LDA predicts that Pca2₁ HfO2 with 6.25% Ce on the cation sites ((001) epitaxial film, biaxial strain of +1%, alloy modelled by one Hf30Ce2O64 SQS, spatially uniform switching where the spacer layers turn polar and the polar layers turn into spacers) (remark: not checked against measurements) has a total energy change on polarization reversal with the dopant configuration frozen of 0.0 meV per formula unit and a c-axis spontaneous polarization, half the polarization change on switching of 51.2 μC/cm². GGA-PBEsol predicts that polar orthorhombic (Pca21) HfO2 with Tm on 6.25% of the cation sites and compensating vacancies on 1.56% of the O sites (stress-free boundary conditions, one quasirandom Hf30Tm2O63 simulation cell, whole-cell polarization switching that swaps polar and spacer layers) (remark: not checked against measurements) has a total energy change on polarization reversal with the dopant configuration frozen of 15.2 meV per formula unit and a c-axis spontaneous polarization, half the polarization change on switching of 49.6 μC/cm².